Crystal  Symmetry  Case  Theory  Result
TiNbCo4Al2  Pmm2  +2% strain applied along the [001] axis  r²SCAN  electronic density of states near the Fermi level (within about 0.2 eV) 0.871 states/eV per atom
GaAlO3  Cm  +1.5% strain applied along the [001] axis  MACE-MPA-0 (machine-learned potential)  energy difference ΔE with respect to the unstrained lattice 1.731 meV/atom; uniaxial tensile stress (negative in compression) 3.570 GPa